When an inhibitor layer of ethanethiol (bound by EtSH + NH2* → C2H5S* + NH3) on a-Si3N4 with 4.3 NH2/nm² and 4.3 NH/nm² (1.16 nm² cell) is calculated with rev-vdW-DF2//r2SCAN+rVV10 (remark: r2SCAN+rVV10 missed its lab check on layers' densities and losses; one patch of a glass that a learned potential made; the slab has a lower form; this layer may not form), the saturation coverage, until sites run out or further molecules gain over 0.6 eV less than the first is 3.4 molecules per nm².
When an inhibitor layer of benzoic acid (bound by PhCOOH → C7H5O2* + ½ H2) on bare Cu(111) slab (1.48 nm² cell) is calculated with optB88-vdW//r2SCAN+rVV10 (remark: r2SCAN+rVV10 missed its lab check on layers' densities and losses), the saturation coverage, until sites run out or further molecules gain over 0.6 eV less than the first is 5.4 molecules per nm².
We ran optB88-vdW//r2SCAN+rVV10 on an inhibitor layer of 2,2,6,6-tetramethyl-3,5-heptanedione (enol) (bound by Hthd → C11H19O2* + ½ H2) on bare W(110) slab (1.48 nm² cell) (remark: r2SCAN+rVV10 missed its lab check on layers' densities and losses; this form may be reached only by further steps) and found that its saturation coverage, until sites run out or further molecules gain over 2.0 eV less than the first is 1.3 molecules per nm².
We ran HSE06-D3(BJ)//r2SCAN+rVV10 on an inhibitor layer of (dimethylamino)trimethylsilane (bound by SiMe3(NMe2) + H* → SiC3H9* + C2H7N) on amorphous Ta2O5 with 4.7 OH per nm² (1.27 nm² cell) (remark: r2SCAN+rVV10 missed its lab check on layers' densities and losses; one patch of a glass that a learned potential made; the slab has a lower form) and found that its saturation coverage, until sites run out or further molecules gain over 0.9 eV less than the first is 3.9 molecules per nm².
When an inhibitor layer of HCOOH (bound by HCOOH + OH* → CHO2* + H2O) on methylated amorphous SiO2 (a model of SiOCH), with 2.8 Si-CH3 and 1.4 OH per nm² (1.45 nm² cell) is calculated with optB88-vdW//r2SCAN+rVV10 (remark: r2SCAN+rVV10 missed its lab check on layers' densities and losses; another form might fill its gaps; one patch of a glass that a learned potential made; the full layer is unfavourable at 200 °C and 100 Pa; the slab may have a lower form), the saturation coverage, until sites run out or further molecules gain over 0.5 eV less than the first is 1.4 molecules per nm².
We ran ωB97M-V//r2SCAN+rVV10 on an inhibitor layer of acetic acid (bound by AcOH + OH* → C2H3O2* + H2O) on hydroxylated m-ZrO2(-111), bridging OH coverage 4.5 nm⁻² (1.33 nm² cell) (remark: r2SCAN+rVV10 missed its lab check on layers' densities and losses) and found that its saturation coverage, until sites run out or further molecules gain over 1.0 eV less than the first is 4.5 molecules per nm².
When an inhibitor layer of bis(dimethylamino)dimethylsilane (bound by SiMe2(NMe2)2 → SiC4H12N* + C2H6N*) on bare TiN(100) slab (1.78 nm² cell) is calculated with optB88-vdW//r2SCAN+rVV10 (remark: r2SCAN+rVV10 missed its lab check on layers' densities and losses), the saturation coverage, until sites run out or further molecules gain over 0.5 eV less than the first is 1.1 molecules per nm².
We ran optB88-vdW//r2SCAN+rVV10 on an inhibitor layer of 1,2-ethanedithiol (bound by ethanedithiol → C2H5S2* + ½ H2) on bare Ru(0001) (1.57 nm² cell) (remark: r2SCAN+rVV10 missed its lab check on layers' densities and losses) and found that its saturation coverage, until sites run out or further molecules gain over 2.0 eV less than the first is 3.8 molecules per nm².
We ran optB88-vdW//r2SCAN+rVV10 on an inhibitor layer of aniline (bound by aniline → C6H6N* + H*) on adsorbate-free (010) face of NiSi (Miller indices referred to the Pnma cell with b shortest) (1.13 nm² cell) (remark: r2SCAN+rVV10 missed its lab check on layers' densities and losses; the slab has a lower form) and found that its saturation coverage, until sites run out or further molecules gain over 1.0 eV less than the first is 3.5 molecules per nm².
We ran HSE06-D3(BJ)//r2SCAN+rVV10 on an inhibitor layer of 3-hexyne (bound by hexyne + H* → C6H11*) on dimerized Si(100)-(2×1) surface saturated with one H atom per dimer atom (1.18 nm² cell) (remark: r2SCAN+rVV10 missed its lab check on layers' densities and losses; this layer may not form) and found that its saturation coverage, until sites run out or further molecules gain over 0.5 eV less than the first is 3.4 molecules per nm².
We ran optB88-vdW//r2SCAN+rVV10 on an inhibitor layer of (dimethylamino)dimethyl(octyl)silane (bound by SiMe2(nOct)(NMe2) + H* → SiC10H23* + C2H7N) on amorphous Al2O3 surface bearing 7.2 OH groups per nm² (1.11 nm² cell) (remark: r2SCAN+rVV10 missed its lab check on layers' densities and losses; one patch of a glass that a learned potential made; the slab has a lower form) and found that its saturation coverage, until sites run out or further molecules gain over 0.8 eV less than the first is 2.7 molecules per nm².
We ran ωB97M-V//r2SCAN+rVV10 on an inhibitor layer of trimethoxy(propyl)silane (bound by Si(nPr)(OMe)3 + H* → SiC5H13O2* + CH4O) on amorphous HfO2 with 6.7 OH per nm² (1.19 nm² cell) (remark: r2SCAN+rVV10 missed its lab check on layers' densities and losses; one patch of a glass that a learned potential made) and found that its saturation coverage, until sites run out or further molecules gain over 0.6 eV less than the first is 2.5 molecules per nm².
When an inhibitor layer of thiophene (bound by thiophene → C4H4S*) on bare Mo(110) slab (1.54 nm² cell) is calculated with RPBE//r2SCAN+rVV10 (remark: r2SCAN+rVV10 missed its lab check on layers' densities and losses; a denser layer of further products may form), the saturation coverage, until sites run out or further molecules gain over 2.0 eV less than the first is 2.6 molecules per nm².
We ran r2SCAN+rVV10 on an inhibitor layer of butanethiol (bound by BuSH + OH* → C4H9S* + H2O) on amorphous TiO2 surface bearing 4.1 OH groups per nm² (1.46 nm² cell) (remark: this method missed its lab check on layers' densities and losses; one patch of a glass that a learned potential made; the full layer is unfavourable at 200 °C and 100 Pa) and found that its saturation coverage, until sites run out or further molecules gain over 0.6 eV less than the first is 2.7 molecules per nm².
When an inhibitor layer of butylphosphonic acid (bound by BuPO3H2 → PC4H10O3* + H*) on OH-terminated wz-CoO(0001), 5.7 bridge-bonded OH per nm², a model for cobalt's native oxide (1.40 nm² cell) is calculated with rev-vdW-DF2//r2SCAN+rVV10 (remark: r2SCAN+rVV10 missed its lab check on layers' densities and losses; some protons have moved; this method nearly closes the oxide's gap), the saturation coverage, until sites run out or further molecules gain over 1.3 eV less than the first is 2.8 molecules per nm².
When an inhibitor layer of ethanol (bound by EtOH + OH* → C2H5O* + H2O) on Cu2O(100) with a bridging OH density of 5.6 nm⁻², as a model of the native oxide on Cu (1.43 nm² cell) is calculated with optB88-vdW//r2SCAN+rVV10 (remark: r2SCAN+rVV10 missed its lab check on layers' densities and losses), the saturation coverage, until sites run out or further molecules gain over 0.5 eV less than the first is 5.6 molecules per nm².